DFT results

hydroxylated monoclinic ZrO2(-111), with 4.5 bridging OH per nm², C atom (bonded to 3 H and N; one of 8 alike) of intact adsorbed Ti(NMe2)4, coverage 0.75 per nm²; r2SCAN+rVV10 (remark: a bond of the surface opens); shortest C–H bond 1.09 Å; length of the longest carbon–hydrogen bond 1.10 Å; C-N bond distance 1.44 Å; vertical position with respect to the top non-H surface atom prior to adsorption 1.6 Å
cubic magnesium zinc selenide (MgZn₃Se₄) in No. 215, interstitial F (Fᵢ), ordered compound, μ_i set to the pure elements; HSE06 (remark: a lower state may be missing; not checked against measurements); defect formation energy with E_F halfway between the VBM and CBM -2.26 eV; favored charge state for the Fermi level at the gap center -1 e; defect formation energy ΔH_D,q (q = +1, E_F = E_V) -2.17 eV; defect formation energy ΔH_D,q (q = -1, E_F = E_V) -0.94 eV
amorphous In-Ga oxide (In:Ga = 1:5), O atom (bonded to 2 In and 1 Ga; 3.95 Å from the defect) at an O vacancy (charge 0; the missing O was bonded to 1 In and 2 Ga; nearest metals Ga at 1.4 Å, In at 1.7 Å, Ga at 2.6 Å, Ga at 3.5 Å and Ga at 3.5 Å); r2SCAN (remark: not checked against measurements; a learned potential made the glass; includes a lasting rearrangement of the glass; with the core hole its sign may differ); initial-state oxygen 1s core-electron binding energy minus its mean value in the film without defects -0.25 eV; ΔE_B(O 1s, initial state) with respect to the same site in the defect-free cell -0.24 eV
orthorhombic HfO₂ (hafnium oxide) in No. 29, Hf-site Sc complexed with O-site N (ScHf–NO), charge +3, spin 1/2, on the O site with 3 Hf at a mean 2.10 Å, about C1 symmetry, nucleus: Hf with 6 O at 2.04 to 2.23 Å and 1 N at 2.30 Å, 2.3 Å from the atom with the most spin; r2SCAN on HSE06 geometries (remark: the electron may be partly the host's own); Voronoi spin population of the atom 0.003 electrons
clean AlSb(110), reaction GaCl3(g) → GaCl2* + Cl* (dissociative adsorption; GaCl2 goes to the Sb atom and Cl to the Al atom) at two bonded surface atoms (bare Al and bare Sb), 1.61 nm² cell; r2SCAN+rVV10 (remark: not checked against measurements); precursor-state adsorption energy before reaction (negative = bound) -2.52 eV
otherwise H-terminated Si(001)-2×1, band of the bend of H bonded to two Si (the lower in wavenumber of 2 such; one mode per cell) at the reacting site after the step Cl* + H* → HCl(g) (with both atoms from the first of two neighbouring top atoms that aren't dimerised (SiH-Cl and SiH-H); each site atom also has an outer H), lateral cell size 2.4 nm²; r2SCAN+rVV10 (remark: not checked against measurements; the product may have lower forms); out-of-plane IR intensity per cell 0.0 km/mol
oxygen at the Σ5 (001) twist grain boundary in face-centered cubic rhodium, minimum-energy interstitial configuration, one solute per 0.72 nm²; r2SCAN (remark: this method missed its lab check); energy change on moving the solute from an interstitial site in bulk Rh to the segregation site -1.34 eV
Cl_Si at the coincidence-site-lattice interface between Si-terminated NiSi₂(111) and N-terminated TiN(111), solute in place of Si, 1.1 Å away from the interface plane, areal density one solute per 0.88 nm², 7:12 cell matching, rotation angle 10.9°, TiN in-plane strains of -2.8% and -2.8%; r2SCAN (remark: not checked against measurements; an idealized interface, with no sites tried inside the TiN); energy change on moving the solute from a substitutional site in bulk NiSi₂ to the segregation site -1.15 eV
AlN (aluminum nitride), Al-site Re (ReAl), spin state with total moment 0 μB for defect charge +4 and 1 μB for defect charge +3; r2SCAN (remark: an unsure charge correction; one charge would lose its carrier to a band; such values missed their lab check); Franck–Condon relaxation energy in charge state +4 after a vertical transition from charge state +3 0.64 eV; Huang-Rhys parameter for charge state +4, from the relaxed geometry of charge state +3 9.6; effective mode energy in charge state +4, one-dimensional +4/+3 configuration coordinate 56 meV; Franck–Condon relaxation energy in charge state +3 after a vertical transition from charge state +4 0.69 eV; Huang-Rhys parameter for charge state +3, from the relaxed geometry of charge state +4 10; effective mode energy in charge state +3, one-dimensional +4/+3 configuration coordinate 58 meV
4H-silicon carbide, interstitial Au (Auᵢ), 4H polytype, +1 charge state, defect concentration 1×10²⁰ cm⁻³, free-carrier scattering neglected; r2SCAN + T-matrix and Boltzmann transport (remark: this method missed its lab check on dopants that give free carriers; the defect's scattering is probably a little low; rough, as a distortion around the defect is nearly unstable; its structure depends on the supercell's size); average phonon-defect scattering rate at 2 THz 66 ns⁻¹; average phonon-defect scattering rate at 3 THz 29 ns⁻¹; average phonon-defect scattering rate at 4 THz 37 ns⁻¹; average phonon-defect scattering rate at 6 THz 140 ns⁻¹; average phonon-defect scattering rate at 8 THz 120 ns⁻¹; average phonon-defect scattering rate at 12 THz 140 ns⁻¹
a-InGaZnO (In:Ga:Zn = 5:1:6), Zn atom (bonded to 4 O; 2.92 Å from the defect) at interstitial H (charge -1; as a hydroxyl; nearest metals Zn at 2.4 Å, In at 2.4 Å, Zn at 2.4 Å, In at 2.5 Å and Zn at 2.9 Å); r2SCAN (remark: such values missed their lab check; a learned potential made the glass; the structure isn't a minimum in HSE06; it may ionize in a larger cell; metals trap two of the electrons, and in HSE06 such forms are almost never as stable as charge +1); ⁶⁷Zn quadrupole coupling constant (C_Q) -16.1 MHz; asymmetry parameter of the nuclear quadrupole interaction 0.62
gas-phase proton-transfer reaction Si(CH₃)(OCH₃)₃ + CH₃OH → Si(OCH₃)₄ + CH₄; ωB97X-D3(BJ); singlet TS entropy relative to isolated reactants (T = 298 K, p = 1 bar) -195.0 J/(mol K); change in zero-point energy on going from the free reactants to the singlet transition state -2.5 kJ mol⁻¹
Si–H bond-breaking reaction of silicon with HF in aqueous media (cluster model: Si(SiH₃)₃–H), 1 M etchant, no further explicit water, direct path not via an adduct; r2SCAN-D4/SMD//B3LYP-D4 (remark: this method missed its lab check; the change with temperature is unreliable); log10(k_Eyring/s⁻¹) per bond at 80 °C with 1 mol/L etchant -12.1
O vacancy with added NH near the interface of SiO2 on Si0.5Ge0.5(001) strained to Si, Si₀.₅Ge₀.₅ side of interface 1, d = 0.3 Å; HSE06 (remark: one site in one model; the passivant doesn't stay bonded at the defect; its rebonding leaves an atom further out short of a bond; this method missed its lab check); Fermi-contact term A_iso for Si-29, atom of highest spin density, q = -1 -253.0 MHz
pristine Mo(110) slab, band of the Al-O stretch of O bonded to Al, C and two Mo (mixed with the rock of CH3 bonded to C; skeletal bend at Mo bonded to Al, 10 Mo and O; the lower in wavenumber of 2 such; one mode per cell) at the reacting site after the step AlMe2(OiPr) → AlMe(OiPr)* + Me*, lateral cell size 1.1 nm²; r2SCAN+rVV10 (remark: such values missed their lab check in r2SCAN+rVV10; the product may have lower forms); harmonic vibrational frequency 434 cm^-1; harmonic wavenumber after deuteration (H → D) 396 cm^-1
Si2N2O in Cmc21, F on O's site next to P on Si's site, in its lowest form at each charge; DD-r2SCAN (remark: not checked against measurements); lowest principal value of the elastic dipole tensor for q = -2, E_F = E_VBM (positive = expansive) 13.5 eV; intermediate principal component of the defect elastic dipole in charge state -2, Fermi energy at the valence-band maximum, positive for a defect that expands the host 17.8 eV; P_1 in the -2 charge state for E_F = E_v (elastic dipole principal values ordered P_1 ≥ P_2 ≥ P_3, positive for dilatation of the crystal) 22.4 eV
reaction Ru(hfac)2(CO)2* → Ru(CF3C(O)CC(CF3)O)(hfac)(CO)2* + H* on Ru(0001) precovered with 12.6 Si per nm², 1.59 nm² cell, hfac: hexafluoroacetylacetonate; rev-vdW-DF2 (remark: the layer has a lower arrangement that the search missed; the layer rearranges into a lower form than its reference; the search may have missed a lower arrangement of the layer); C–H distance in the transition state, breaking bond 1.56 Å; rigid-slab imaginary frequency at the first-order saddle point, given as a positive number 1279 cm^-1; net adsorbate charge at the transition state from Bader analysis -3.52 e
Zr in place of Al at the 180° domain wall on (21-30) in wurtzite AlN, an IDB* with a kink every 2½ cells, whose step moves those kinks, charge +1, one defect per 123 Å² of wall; r2SCAN+rVV10 (remark: not checked against measurements; uncorrected for its images' field, which can attract the wall); domain-wall step barrier through the defect, easier direction 1.009 eV; energy barrier for the domain wall to step through the defect in the harder direction 1.018 eV; overall DW propagation barrier across the defect site (easier direction) 1.584 eV; maximum cumulative energy rise as the domain wall passes the defect, harder direction 1.584 eV
amorphous InGaZnO₄ with 6.9 OH groups/nm², surface Zn atom (bonded to 4 O; 2.5 Å below the adsorbate-free surface's top heavy atom) beside the adsorbed product of the step O-In(acac)2* + H2O → O-In(OH)(acac)* + Hacac (earlier: In(acac)3 binds at O-H and loses acac as Hacac), 0.86 nm⁻² coverage; r2SCAN+rVV10 (remark: one small patch, and a learned potential made the glass; the surface is metastable, as it has a lower form; the product may have lower forms); shortest Zn–O bond 1.89 Å; length of the longest zinc–oxygen bond 2.02 Å
zero-bias junction of FE HfO₂(001) (Pca2_1) with Ti-terminated TiN(111) on both sides, 8 cation planes thick, rock-salt TiN strained to fit the film, abrupt single-domain model, polarization counted from cubic fluorite, with 1 O removed for each outermost cation at its top interface, polarized toward the top interface; r2SCAN+rVV10 (remark: not checked against measurements; an energy is sensitive to spin; includes any change in the interface's reconstruction); uncorrected oxygen removal energy at the stoichiometric interface with respect to O₂ at 0 K 5.68 eV per O removed
HfB2 in P6/mmm, dissolved Y, rich limits set by the pure elements or spontaneous vacancies, ignoring other compounds; RPBE on r2SCAN geometries (remark: the same calculation in r2SCAN missed its lab check; may not be converged with the cell's size; this route is in doubt); activation energy for Hf-vacancy-mediated diffusion at equilibrium under Hf-rich conditions, referenced to the most stable site 10.74 eV; equilibrium E_a for Hf-vacancy-assisted diffusion from the ground-state site, B-rich 7.81 eV
V_O close to the interface of SiO₂ with unstrained Si₀.₇₅Ge₀.₂₅(001), 3.1 Å from interface 1 in a-SiO₂, coordinated by 2 Si; HSE06 (remark: one site in one model; one charge is only metastable; not converged with the cell's size; this method missed its lab check); mass-weighted structural difference between the equilibrium geometries in charge states +2 and +1 5.3 amu^½ Å
Al2O3 on GaN(0001), Ga atom (bonded to 4 N at 1.85 to 1.98 Å; 3.1 Å from the defect's centre; 4.2 Å into the GaN from the interface at the N face (000-1) of GaN) at a Ga vacancy (charge -2; spin moment 1 μB; 4.2 Å into the GaN from the interface at the N face (000-1) of GaN) in a stack; HSE06 ΔSCF (remark: atoms' shifts narrowly missed their lab check; one small model of the interface; the glass has partly ordered; the mean of any spin-split line); Ga 2p binding energy shift referenced to the average in the interior of defect-free GaN -1.11 eV
reaction [Co(H₂O)₆]³⁺ + C₆H₄N₃⁻ ⇌ [Co(C₆H₅N₃)(OH)(H₂O)₄]²⁺ + H₂O in aqueous solution, ligand, in any protonation state: benzotriazole; r2SCAN-D4/SMD//B3LYP-D4 with no outer waters (remark: the same calculation in ωB97M-V/SMD missed its lab check; the method's mean absolute error on like measurements is 10.1 log units); common logarithm of the equilibrium binding constant at 25 °C 23.0